First-principles data

| compound | symmetry | functional | result |
|---|---|---|---|
| ordered PdPtSi0.75Ge0.25 | I4mm, #107 | PBEsol | average DOS within approximately ±0.4 eV of the Fermi level 0.217 states/eV per atom; max. Γ phonon freq. (computed cell) 438.9 cm-1; ΔH_mix relative to PdPtGe (P4/nmm) and PdPtSi (P4/nmm) 2.106 meV per atom |
| Cu7Pt4Rh | P-3m1, #164 | HSE06 | average DOS within approximately ±0.4 eV of the Fermi level 0.370 states/eV per atom |